{"formula": "Pd2Au8Al", "sg": "C2/m", "case": "(100) surface, 13.8 Å film", "xc": "EAM (force field)", "specific surface energy [J m-2]": 1.37}
{"formula": "Pd2YSi", "sg": "P63/mmc", "case": "(10-10) surface, slab thickness = 7.3 Å", "xc": "SCAN+rVV10", "remark": "doubtful: it includes the strain energy of another functional's geometry", "specific surface energy [J m-2]": 2.01}
{"formula": "SnLa2BaO6", "sg": "P21/c", "case": "(001) surface, slab thickness = 4.4 Å", "xc": "DFT (PBEsol)", "specific surface energy [J m-2]": 1.27}
{"formula": "AlAg", "sg": "Fd-3m", "case": "(001) surface, slab thickness = 6.0 Å", "xc": "DFT (PBEsol)", "specific surface energy [J m-2]": 1.16}
{"formula": "GaY2Si2", "sg": "Immm", "case": "(100) surface, slab thickness = 8.0 Å", "xc": "DFT (PBEsol)", "specific surface energy [J m-2]": 1.46}
{"formula": "KNaTl2O2", "sg": "Cm", "case": "(010) surface, 5.3 Å film", "xc": "r2SCAN+D3(BJ)-ATM", "specific surface energy [J m-2]": 0.51}
{"formula": "Zn8Ta", "sg": "I4/mmm", "case": "(110) surface, slab thickness = 11.6 Å", "xc": "HISS", "remark": "doubtful: it includes the strain energy of another functional's geometry", "specific surface energy [J m-2]": 0.94}
{"formula": "TaTi8", "sg": "I4/mmm", "case": "(110) surface, slab thickness = 18.4 Å", "xc": "optPBE-vdW", "remark": "doubtful: it includes the strain energy of another functional's geometry", "specific surface energy [J m-2]": 1.69}